DFT results

Crystal	Space group	Case	Functional	WF [eV]
cubic Sc-Ti-Os compound ScTiOs$_2$(221) surface	Fm$\bar{3}$m	-	DFT-PBEsol	4.00
orthorhombic Fe-Zn compound Fe$_2$Zn(110) surface	Immm	-	DFT (r2SCAN)	4.86
rhombohedral lanthanum zinc oxide (LaZnO)	R$\bar{3}$m	(10$\bar{1}$7) slab	DFT (r2SCAN)	2.83
tetragonal Ti-W compound TiW$_7$(112) surface	P4/mmm	-	DFT (r2SCAN)	4.81
orthorhombic BaNi$_2$P$_4$(211) surface	-	no spin	DFT (r2SCAN)	3.88
orthorhombic V-Mn-Co-Ga compound V$_2$Mn$_5$Co$_2$Ga$_3$(312) surface	Immm	-	DFT (r2SCAN)	4.59
V2Ru4ZnSn	P4/mmm	(113) surface	DFT (r2SCAN)	4.42
hexagonal Mo-Zn compound MoZn$_2$(10$\bar{1}$2) surface	P6$_3$/mmc	-	DFT (r2SCAN)	4.34
orthorhombic Pd-Zn compound Pd$_9$Zn$_{10}$(001) surface	Immm	-	DFT (r2SCAN)	3.34
tetragonal Mn-Ag compound MnAg$_3$(102) surface	P4/mmm	-	DFT (r2SCAN)	4.39
tetragonal praseodymium bromide (PrBr$_2$)	I4/mmm	(001) slab	r2SCAN+rVV10	3.98
orthorhombic niobium telluride (NbTe$_5$)	Cmcm	(041) slab	r2SCAN+rVV10	4.44
TaW2Si5	P4/mmm	(001) surface	DFT (r2SCAN)	4.82
CdI2-type germanium ditelluride(0001) surface	-	-	r2SCAN+D4	5.08
cubic lithium indium silicide (LiInSi)	F$\bar{4}$3m	(110) slab	r2SCAN+rVV10	3.84
tetragonal Ta-W compound TaW(110) surface	P4/nmm	-	DFT (r2SCAN)	4.79